DFT results

BeMo$_{2}$(312) in I4/mcm / r2SCAN / surface energy: 3.22 J/m²
CaCd3O4 in Cmmm, (010) surface / r2SCAN / surface energy: 0.78 J/m²
Cu$_{3}$InTe$_{4}$(110) in P-4m2 / r2SCAN+rVV10 / surface energy: 0.50 J/m²
perovskite calcium zirconium sulfide(100) in Pnma / r2SCAN+rVV10 / surface energy: 0.83 J/m²
Hf$_{2}$O$_{6}$Ti(311) in P2$_{1}$/c / r2SCAN / surface energy: 1.32 J/m²
AlInTe$_{4}$Zn(103) in I-4 / r2SCAN / surface energy: 0.42 J/m²
Ag$_{2}$CdO$_{4}$Si(101) in I-4 / r2SCAN (remark: may be polar) / surface energy: 0.71 J/m²
CaIn$_{2}$Pt(010) in Cmcm / r2SCAN / surface energy: 0.82 J/m²
CaCu5-type SrCu5 in P6/mmm, (21-30) surface / r2SCAN+rVV10 / surface energy: 1.35 J/m²
N$_{2}$TiW(110) in P4/mmm / r2SCAN / surface energy: 1.07 J/m²
Ga$_{2}$InSb$_{3}$(11-1) in Cc / r2SCAN+rVV10 / surface energy: 0.69 J/m²
Pd$_{5}$Te$_{6}$(10-1) in C2/m / r2SCAN / surface energy: 0.36 J/m²
GeSi$_{2}$Ti$_{5}$(011) in Cmcm / r2SCAN / surface energy: 2.10 J/m²
BFeSi(131) in Cmcm / r2SCAN / surface energy: 0.95 J/m²
As$_{3}$Be$_{2}$PSn$_{2}$(111) in C2 / r2SCAN (remark: may be polar) / surface energy: 0.90 J/m²
Mg$_{2}$O$_{3}$V(10-13) in P-3m1 / r2SCAN+U (remark: may be polar) / surface energy: 1.60 J/m²